Crystal & Symmetry & Theory & Result \\
\hline
TlNiRhCl6 & No. 149 & r2SCAN+U+rVV10 & mean Bader basin volume (Tl) 33.0 Å³; mean Bader basin volume (Ni) 10.1 Å³; mean Bader basin volume (Rh) 13.2 Å³; mean Bader basin volume (Cl) 27.3 Å³ \\
FrGeCl3 & No. 160 & r2SCAN+SOC & valence spin splitting 3 meV; valence spin splitting coefficient α 0.21 eV Å; conduction split off energy 0.15 eV; conduction spin splitting 42 meV; conduction spin splitting coefficient α 0.68 eV Å \\
AmReH9 & No. 194 & r2SCAN meta-GGA & effective density of valence states at 300 K 4.8e+19 per cm³; distance to the next valence band of its spin 0.00 eV \\
Cs2LiMnO4 & No. 36 & HSE06 hybrid DFT & calculated band gap 3.69 eV \\
NaLi2Rh3O6 & No. 12 & r2SCAN shifted to the HSE06 gap & onset of direct absorption at 1 per μm 3.28 eV; calculated onset above band gap 0.07 eV; onset of direct absorption at 10 per μm 3.54 eV; direct absorption at 589 nm 0.00 per μm; efficiency of an ideal solar cell 0.5 μm thick by direct absorption 2.3 % \\
Zn2VIO7 & No. 7 & r2SCAN meta-GGA & mean Bader charge (Zn) 1.43 e; mean Bader charge (V) 2.28 e; mean Bader charge (I) 2.71 e; mean Bader charge (O) -1.12 e \\
Ca3Au2Sn3 & No. 63 & r2SCAN meta-GGA & volume 25.6 Å³/atom \\
PtCrSe4 & No. 12 & r2SCAN+rVV10 & field gradient Vzz (Cr) 1.48 ×10²¹ V/m²; field gradient's asymmetry (Cr) 0.43; quadrupole coupling size (Cr) 5.37 MHz; highest NQR line (Cr) 2.77 MHz \\
Sr2NiWO6 (strontium nickel tungstate) & No. 87 & r2SCAN+U shifted to the HSE06 gap & onset of direct absorption at 1 per μm 4.57 eV; calculated onset above band gap 0.22 eV; onset of direct absorption at 10 per μm 4.69 eV; direct absorption at 589 nm 0.00 per μm; efficiency of an ideal solar cell 0.5 μm thick by direct absorption 0.0 % \\
RbAg2BrCl2 & P21/m & r2SCAN+rVV10 & mean electron mass 0.51 m_e \\
LiGaV4O8 & No. 82 & r2SCAN+U & energy of formation -2.46 eV/atom \\
Ca2ScRh4As3 & No. 115 & r2SCAN meta-GGA & bulk modulus 126 GPa \\
CrNiAs2 & No. 58 & r2SCAN meta-GGA & electrons per atom (filled shells, As 4p) 3.7; band centre from the Fermi level (filled shells, As 4p) -3.78 eV \\
Hf6NbZn5 & No. 71 & r2SCAN meta-GGA & field gradient Vzz (Nb) 0.83 ×10²¹ V/m²; field gradient's asymmetry (Nb) 0.38; quadrupole coupling size (Nb) 6.46 MHz; highest NQR line (Nb) 1.06 MHz \\
MnPtGe & No. 187 & r2SCAN meta-GGA & electrons per atom (filled shells, Mn 3d) 5.5; band centre from the Fermi level (filled shells, Mn 3d) -3.40 eV; electrons per atom (filled shells, Pt 5d) 9.0; band centre from the Fermi level (filled shells, Pt 5d) -4.20 eV; electrons per atom (filled shells, Ge 4s) 1.5; band centre from the Fermi level (filled shells, Ge 4s) -9.46 eV \\
Hf2Fe2Ir2GaAl & P-4m2 & r2SCAN meta-GGA & calculated least direct gap with spin-orbit coupling 0.27 eV \\
MgAgP & No. 216 & r2SCAN meta-GGA & volume 18.9 Å³/atom \\
HfPdPt6 & No. 123 & r2SCAN meta-GGA & states at the Fermi level 0.85 per eV per atom \\
Mg3PtAl3Sn2 & No. 189 & r2SCAN meta-GGA & plasma frequency 4.40 eV; rms Fermi velocity 9.98 ×10⁵ m/s; resistivity times mean free path 26.5 ×10⁻¹⁶ Ω m²; lowest plasma frequency 3.32 eV; highest plasma frequency 5.99 eV; resistivity times mean free path along best axis 15.0 ×10⁻¹⁶ Ω m² \\
TaAsO4 & No. 7 & r2SCAN meta-GGA & hole mass (at 4° from [10−1]) 0.75 m_e; hole mass (at 3° from [101]) 1.9 m_e; hole mass (along b) 8.4 m_e \\
Zr3IrGa3 & No. 63 & r2SCAN meta-GGA & electrons per atom (filled shells, Zr 4d) 3.0; band centre from the Fermi level (filled shells, Zr 4d) -1.83 eV; electrons per atom (filled shells, Ir 5d) 7.9; band centre from the Fermi level (filled shells, Ir 5d) -3.06 eV; electrons per atom (filled shells, Ga 4s) 1.1; band centre from the Fermi level (filled shells, Ga 4s) -7.14 eV \\
Hf3AuIn2 & P4/mmm & r2SCAN meta-GGA & absorption of a small sphere in water (400 to 700 nm) 16 μm²/μm³; absorption of a small sphere in water (700 to 1350 nm) 5.8 μm²/μm³ \\
CaTmAgTe3 & No. 11 & r2SCAN+rVV10 & energy of formation -1.34 eV/atom \\
Ru2CuZn & P4mm & r2SCAN meta-GGA & resistivity times mean free path along worst axis 29.9 ×10⁻¹⁶ Ω m² \\
Sc2Mn2Ge2C & C2/m & r2SCAN meta-GGA & volume 15.3 Å³/atom \\
ordered Mg0.5Zn0.5Ir & No. 12 & r2SCAN meta-GGA & elastic constant (C46) 26.1 GPa \\
Li6Pt2Cu & No. 166 & r2SCAN meta-GGA & mean Bader charge (Li) 0.85 e; mean Bader charge (Pt) -2.08 e; mean Bader charge (Cu) -0.92 e \\
Sc2(CN2)3 (scandium carbodiimide) & No. 12 & r2SCAN meta-GGA & distance to the next valence band 0.58 eV \\
CmIBr2 & No. 12 & r2SCAN+rVV10 & band centre from the valence band top (filled shells, Br 4p) -1.80 eV \\
Sc4Ta2Ge3C3 & C2/c & r2SCAN meta-GGA & plasma frequency 2.76 eV; rms Fermi velocity 3.80 ×10⁵ m/s; resistivity times mean free path 25.8 ×10⁻¹⁶ Ω m²; lowest plasma frequency 1.66 eV; highest plasma frequency 3.39 eV; resistivity times mean free path along best axis 17.7 ×10⁻¹⁶ Ω m² \\
orthorhombic Ti2NbAl & - & r2SCAN meta-GGA & mean Bader basin volume (Ti) 12.6 Å³; mean Bader basin volume (Nb) 22.0 Å³; mean Bader basin volume (Al) 19.9 Å³ \\
C22H18O8Zn & C2 & r2SCAN+rVV10 & bulk modulus 13 GPa \\